Simulation summary

compound  system  method  remark  result
amorphous GaZnO_x (Ga/Zn = 2/1)  Ga atom (neighbours O at 1.90, 1.90, 1.90 and 1.99 Å; nearest metal Zn at 2.85 Å; 1.7 Å from the defect) with the most spin in its sphere at an O vacancy (charge +1; the missing O was bonded to 2 Ga and 1 Zn; nearest metals Zn at 1.6 Å, Ga at 1.7 Å, Ga at 3.1 Å, Ga at 3.3 Å and Ga at 3.3 Å)  LAK on r2SCAN geometries  not checked against measurements; a learned potential made the glass; the isotropic part lacks core polarization; this form is never the stable one in HSE06  isotropic ⁶⁹Ga hyperfine coupling 1303 MHz; principal ⁶⁹Ga hyperfine value (smallest in size) 1249 MHz; principal ⁶⁹Ga hyperfine value (middle in size) 1250 MHz; principal ⁶⁹Ga hyperfine value (largest in size) 1408 MHz
α-cristobalite SiO₂(101) surface with 4.9 NH₂/nm²  band of the bend of NH bonded to two Si (one mode per cell) at the reacting site after the step N-H* + SiMe3(NMe2) → N-SiMe3* + HNMe2, cell area 1.6 nm²  r2SCAN+rVV10  such values missed their lab check in r2SCAN+rVV10; one of several forms of this termination; the product may have lower forms  harmonic wavenumber 1219 cm-1